Simulation summary

| compound | space group | case | functional | remark | result |
|---|---|---|---|---|---|
| AlBr2(ads) → AlBr(ads) + Br(ads) on Al-terminated Al3Ta(110) | - | - | rev-vdW-DF2 | this method puts whole depositions too far uphill; the surface itself rearranges | reaction energy E_rxn, non-interacting separate adsorbates 0.45 eV |
| CuCaP | #194 | structure optimized with r2SCAN | r2SCAN | its Fermi surface is small, so slight doping could change this greatly; it has a gap, or nearly one, in some functional, so may be no metal | resistivity–mean free path product for transport along a, constant-λ approximation 459 ×10⁻¹⁶ Ω m²; ρλ along the c axis at constant λ 991 ×10⁻¹⁶ Ω m²; ratio λ/⟨σ⟩ of mean free path to direction-averaged conductivity (constant λ) 559 ×10⁻¹⁶ Ω m² |